Computed values

[PBEsol] CaCoSi (space group P4/nmm): density of states within about 0.4 eV of the Fermi level = 0.630 states/eV per atom
[PBEsol] CaIrGaAl (space group C2/m), (001) surface, 21.3 Å film: surface energy = 1.20 J/m2
[PBEsol] Hf2ZrC2N (space group P3m1, trigonal): lowest optical phonon at the zone centre (negative if imaginary) = 114.9 cm⁻¹
[HSE06] HfZr4NbN6 (space group P3m1), S substituting for N (site 5 of 6), 1 in 18: substitution energy = 1.77 eV
[r2SCAN] Pt2CuZn (space group R-3m), (11-20) surface, 6.9 Å film: mean distance to the nearest neighbour = 2.556 Å, distance between the film's outermost nuclei = 5.821 Å, shortest distance between two atoms = 2.499 Å
[PBEsol] Ti12Mo2FeNi (space group Cmmm, orthorhombic): formation energy = -0.11 eV/atom
[PBEsol] MgVCo2 (space group P4/mmm, tetragonal): computed band gap = 0.00 eV
[r2SCAN+D3(BJ)] TaSn4S7Se3 (space group P3m1, trigonal), neutral selenium vacancy (VSe) (site 2 of 3), 45-atom cell: mean outward shift of the defect site's first shell of neighbours = -0.003 Å, largest shift of a host atom = 0.652 Å
[PBEsol] IrCo5Al2 (space group Amm2, orthorhombic), iridium-site platinum (PtIr), 1 in 4: density of states within about 0.4 eV of the Fermi level = 1.261 states/eV per atom, spin polarisation near the Fermi level = -60.53 %, largest spin moment on one atom = 1.411 μB
[PBEsol] ZrIn2 (space group I41/amd), (001) surface, 20.3 Å film: computed band gap = 0.00 eV
[HSE06] (1 1 0) MnFe2Ni surface (space group P4mm, tetragonal), 5.2 Å film: density of states within about 0.2 eV of the Fermi level = 0.208 states/eV per atom, spin polarisation near the Fermi level = 19.20 %, largest spin moment on one atom = 4.140 μB
[PET-MAD-S 1.6 (machine-learned potential)] CaZnGa3 (space group I4mm) (remark: without LO-TO splitting): highest zone-center phonon = 240 cm-1